{"compound": "OH⁻ attack on a SiH(SiH3)2-GeH3 cluster representing SiGe with Si–Ge bond rupture in aqueous medium", "system": "with 3 extra explicit water molecules and 1 M etchant, via an associative route", "method": "ωB97M-V/C-PCM//B3LYP-D4", "remark": "this method missed its lab check", "ΔGPC relative to isolated reactants (T = 25 °C) [kJ/mol]": -44.8}
{"compound": "gaseous CH3N(CH3)CH2CHNCH3", "system": "10 Pa in N2 carrier gas at 100 Pa", "method": "unimolecular rate theory on ωB97M(2)//PBE0-D3(BJ)", "remark": "the same calculation in ωB97M-V missed its lab check on main-group rates; faster routes may be missing", "log10(k_max / s⁻¹) for total one-step unimolecular decomposition at 100 °C, with k_max an upper bound": -20.4, "log10(k_max / s⁻¹) for total one-step unimolecular decomposition at 200 °C, with k_max an upper bound": -11.9, "log10(k_max / s⁻¹) for total one-step unimolecular decomposition at 300 °C, with k_max an upper bound": -6.3, "log10(k_max / s⁻¹) for total one-step unimolecular decomposition at 400 °C, with k_max an upper bound": -2.4, "T at which k_uni,max = 0.01 s⁻¹ (upper bound, all one-step unimolecular decomposition channels) [°C]": 410}
{"compound": "Co (cobalt)", "space_group": "P6_3/mmc, no. 194", "system": "(0001) cleavage through a layer of substitutional Be on Co sites, Be areal density 4.78 nm⁻², i.e. 1 per 4 in-plane primitive cells, uncharged cell, interlayer spacing 1.98 Å at the cut", "method": "GGA-PBEsol", "rigid decohesion energy at an opening of 2.2 Å [J m-2]": 4.652, "decohesion energy for complete rigid separation [J m-2]": 5.015}
{"compound": "perovskite-type SrTiO3 in which zirconium replaces 1 of the titanium atoms in 4 formula units", "system": "(001) layer biaxially strained by +3%, P1 space group, pseudocubic a axis no longer than b", "method": "r²SCAN+rVV10", "remark": "not checked against measurements; for one orientation of the dopants; its symmetry isn't settled", "cell length a [Å]": 4.071, "length of lattice vector b [Å]": 4.071, "cell length c [Å]": 3.864, "volume per formula unit [Å³]": 64.06, "mean bridging-anion bond angle between neighbouring octahedra [°]": 164.7, "maximum lattice angle deviation from 90° [°]": 0.1}
{"compound": "beta-silicon nitride", "system": "N_Si center, charge +2, spin 1/2, about Cs symmetry, nucleus: N with 3 Si at 1.72 to 1.76 Å, 2.77 Å from the atom with the most spin, mean of 2 alike", "method": "HSE06 hybrid DFT", "¹⁴N isotropic hyperfine coupling constant [MHz]": 6.62, "¹⁴N anisotropic hyperfine constant b (A∥ = a + 2b) [MHz]": 3.75, "¹⁴N nuclear quadrupole coupling constant [MHz]": -1.90, "asymmetry of the EFG tensor": 0.32, "N↑ − N↓ in the atom's Voronoi cell [electrons]": 0.064, "PAW-sphere s spin population of the atom [electrons]": 0.003}
{"compound": "SiH2OH* dissociation into SiH2* and OH* on Ru(0001)", "method": "optB88-vdW//rev-vdW-DF2", "remark": "not checked against measurements; a bond is so stretched that an adsorbate may be little more than its pieces", "reaction energy for separately adsorbed reactants and products [eV]": 0.61}
{"compound": "CHCO adsorbed on Rh(111) precovered with 6.0 CH3C per nm²", "system": "1.01 nm² cell", "method": "rev-vdW-DF2", "net Bader charge of the adsorbate [e]": -0.47, "ΔΦ (after minus before adsorption) [eV]": 0.31, "highest harmonic vibrational frequency of the adsorbate [cm⁻¹]": 2962}
{"compound": "Al(110) slab, initially bare, with N surface coverage of 1.1 atoms per square nanometre", "system": "reaction 1/2 N2(g) → N(surface), A = 0.90 nm² per surface cell", "method": "RPBE//r²SCAN+rVV10", "remark": "r2SCAN+rVV10 missed its lab check", "mean energy of reaction for building up this coverage from zero [eV]": -0.70}
{"compound": "the gas-phase reaction SnCl4(SMe2) → SnCl4 + Me2S", "method": "a collision-limit estimate on CCSD(T)//PBE0-D3(BJ)", "remark": "not checked against measurements; at the collision or kT/h limit", "upper bound on log10(k∞/s⁻¹) at 200 °C": 13.0, "upper bound on log10(k∞/s⁻¹) at 300 °C": 13.1}
{"compound": "one added water molecule (whole or as two hydroxyls) in amorphous InGaZnO4 of low density (5.24 g/cm³)", "system": "charge 0, as two hydroxyls, with O bonded to In at 2.06 Å, In at 2.09 Å, and O bonded to Zn at 2.02 Å, In at 2.33 Å, In at 2.38 Å", "method": "r2SCAN meta-GGA", "remark": "a learned potential made the glass", "largest harmonic vibrational wavenumber with only the defect atoms free to move [cm⁻¹]": 3759, "⟨q_Bader⟩ of those O atoms [e]": -1.27}
{"compound": "amorphous InGaZnO_x (In/Ga/Zn molar ratio 2/2/1)", "system": "Ga atom (bonded to 4 O; 3.07 Å from the defect) at interstitial H (charge -1; as H on metal; nearest metals In at 1.9 Å, In at 2.0 Å, Ga at 2.6 Å, Ga at 3.1 Å and In at 3.1 Å)", "method": "LAK on r²SCAN geometries", "remark": "such values missed their lab check; a learned potential made the glass; usually not the lowest form at this charge", "⁷¹Ga C_Q [MHz]": 10.3}
{"compound": "amorphous InGaZnO_x (In/Ga/Zn molar ratio 2/1/2)", "system": "Zn atom (bonded to 4 O; 3.03 Å from the defect) at an O vacancy holding two H (charge 0; as two H on metals; the missing O was bonded to 1 In, 1 Ga and 2 Zn; nearest metals Zn at 2.0 Å, Zn at 2.0 Å, Ga at 2.5 Å, In at 2.8 Å and Zn at 3.1 Å)", "method": "HSE06 on r²SCAN geometries", "remark": "such values missed their lab check; a learned potential made the glass; includes a lasting rearrangement of the glass", "⁶⁷Zn quadrupole coupling C_Q (eQV_zz/h) [MHz]": -20.5}
{"compound": "wurtzite-type ZnO with lithium substituted on 4.17% and gallium on 4.17% of the cation sites", "system": "zero pressure, one Zn44Li2Ga2O48 SQS, single-domain state", "method": "r2SCAN meta-GGA", "remark": "not checked against measurements", "elastic constant C11 [GPa]": 203, "elastic constant C12 [GPa]": 121, "elastic constant C13 [GPa]": 105, "elastic constant C33 [GPa]": 211, "elastic constant C44 [GPa]": 38}
{"compound": "a-GaZnO (Ga:Zn = 2:1)", "system": "O atom (bonded to 3 Ga; 3.11 Å from the defect) at interstitial H (charge -1; as a hydroxyl; nearest metals Ga at 2.5 Å, Ga at 2.5 Å, Zn at 2.9 Å, Ga at 3.0 Å and Ga at 3.2 Å)", "method": "HSE06 on r²SCAN geometries", "remark": "such values missed their lab check; a learned potential made the glass; metals trap two of the electrons, and in HSE06 such forms are almost never as stable as charge +1; includes a lasting rearrangement of the glass; the sign means little, as η is near 1", "¹⁷O quadrupole coupling constant (C_Q) [MHz]": -6.16}
{"compound": "Si(110) slab with the remaining surface sites capped by H atoms", "system": "reaction GeH3SiH3(g) → GeH3* + SiH3* (dissociative adsorption) at two bonded surface atoms (bare Si and bare Si), lateral cell size 1.25 nm²", "method": "transition-state theory on HSE06-D3(BJ)//r²SCAN+rVV10", "remark": "r2SCAN+rVV10 missed its lab check on barriers; a lower path may exist", "decadic logarithm of the rate of passage over the barrier (s⁻¹ per empty site) starting from gas at 1 Torr and 400 °C": 1.0, "decadic logarithm of the rate of passage over the barrier (s⁻¹ per empty site) starting from gas at 1 Torr and 600 °C": 1.1, "decadic logarithm of the rate of passage over the barrier (s⁻¹ per empty site) starting from gas at 1 Torr and 800 °C": 1.2, "decadic logarithm of the rate of passage over the barrier (s⁻¹ per empty site) starting from gas at 1 Torr and 1000 °C": 1.3, "log_10 k(400 °C) for barrier crossing by the adsorbed reactant (k in s⁻¹)": 7.4, "log_10 k(600 °C) for barrier crossing by the adsorbed reactant (k in s⁻¹)": 8.5}
{"compound": "monoclinic HfO2", "space_group": "P21/c", "system": "S on O's site, charge +2, on the O site with 3 Hf at 2.04 to 2.14 Å, atom: O with 1 S at 1.72 Å and 3 Hf at 2.15 to 2.27 Å, 1.7 Å from the defect", "method": "HSE06 ΔSCF on r²SCAN geometries", "remark": "such values missed their lab check", "O 1s BE shift referenced to the same crystallographic site in the pristine host [eV]": 2.63, "O 1s core-level shift with respect to the site-averaged pristine bulk value [eV]": 2.37}
{"compound": "zinc-doped Hf0.5Zr0.5O2 in the polar Pca2_1 phase, Zn on 3.12% of cation sites with compensating V_O on 1.56% of O sites", "system": "(001) thin film under +2% epitaxial strain, equal biaxial, one Zr16Hf15ZnO63 SQS supercell, single-domain, Cartesian 1 along the longest lattice vector of the polar cell, 3 along +P with fluorite as the zero of polarization", "method": "r2SCAN meta-GGA", "remark": "not checked against measurements", "piezoelectric stress coefficient e33 [C/m2]": -1.93, "piezoelectric stress coefficient e31 [C/m2]": -3.33, "piezoelectric stress coefficient e32 [C/m2]": -2.04, "piezoelectric stress coefficient e15 [C/m2]": -0.60, "piezoelectric stress coefficient e24 [C/m2]": 0.44}
{"compound": "gaseous TiF4(py)", "system": "name: tetrafluoro(pyridine)titanium", "method": "ωB97M-V//ωB97X-D3(BJ)", "remark": "not checked against measurements", "vertical ionization potential [eV]": 10.49, "AIE (cation is a loosely bound fragment complex) [eV]": 9.78, "electron affinity at the fixed neutral geometry [eV]": 0.46, "adiabatic EA (anion relaxes to weakly associated fragments) [eV]": 1.31, "VDE of the anion (dissociated into weakly bound fragments) [eV]": 3.17}
{"compound": "amorphous SiO2 surface with an OH density of 4.1 nm⁻²", "system": "reaction O-[C3H9Si]* + Hf(OiPr)4 → O-Hf(OiPr)3* + [C3H9Si]OiPr (Hf(OiPr)4 = tetraisopropoxohafnium) at a full inhibitor layer of (dimethylamino)trimethylsilane (bound by SiMe3(NMe2) + H* → SiC3H9* + C2H7N; 2.8 per nm²), less one molecule per cell,, surface cell area 1.45 nm², p = 10 Pa", "method": "transition-state theory on rev-vdW-DF2//r²SCAN+rVV10", "remark": "not checked against measurements; crowded by its periodic images; from a constrained structure, not a true saddle; one patch of a glass that a learned potential made; the slab has a lower form; the top may be a constrained point on the way into the layer; with estimated vibrations", "log10 of the first-order rate constant for reaction of the adsorbed species, in s⁻¹, at 250 °C": 4.3}
{"compound": "aqueous cleavage of the Si-Si bond of SiH3-SiH3 (a cluster model of silicon) by water", "system": "in neat water with 3 additional explicit waters, direct route without adduct formation", "method": "r²SCAN-D4/SMD//B3LYP-D4", "remark": "this method missed its lab check", "free energy of activation ΔG_act (25 °C, max. rise from reactants or any prior minimum) [kJ/mol]": 124.6, "log10 of the per-bond transition state theory rate in s⁻¹ at 25 °C in pure H2O": -9.0}
{"compound": "an O vacancy near the interface of amorphous Al2O3 on amorphous In3GaZn2O8", "system": "2.1 Å into the amorphous Al2O3 from interface 2, total charge +2, reaction: H in the O vacancy + H on a nearby anion → the vacancy + H2", "method": "HISS + transition-state theory with a kT/h prefactor", "remark": "one path at one site in one model; the reactants have a lower arrangement; not checked against measurements", "log10(k_forward [s⁻¹]), ZPE included, at 125 °C": 2.8, "log10(k_forward [s⁻¹]), ZPE included, at 400 °C": 7.2}
{"compound": "gaseous PF3", "system": "name: phosphorus trifluoride", "method": "B2GP-PLYP-D3(BJ)//ωB97X-D3(BJ)", "remark": "not checked against measurements", "IE_ad [eV]": 11.25}
{"compound": "4H-SiC", "space_group": "P63mc", "system": "Ar migration by the interstitial mechanism, path: the lowest for long-range travel within one plane, charge 0", "method": "r2SCAN meta-GGA", "remark": "not checked against measurements", "lowest principal value of the migration dipole tensor, P_saddle − ⟨P_ground⟩ with the ground state averaged over its orientations (positive when it dilates the lattice) [eV]": -2.6, "middle principal value of the elastic dipole difference between the transition state and the orientational average of the ground state, positive for expansion [eV]": 3.3, "maximum eigenvalue of the elastic dipole difference P_saddle − ⟨Pgs⟩, with ⟨ ⟩ the average over orientations (positive = expansive) [eV]": 10.0}
{"compound": "CF4* on rutile TiO2(110) chlorinated with 2.6 on-top and 2.6 bridging Cl per nm²", "system": "undissociated, 0.87 molecules/nm²", "method": "r²SCAN+rVV10", "net Bader charge of the adsorbate [e]": -0.02, "E_vac(after adsorption) − E_vac(before adsorption) [eV]": -0.24}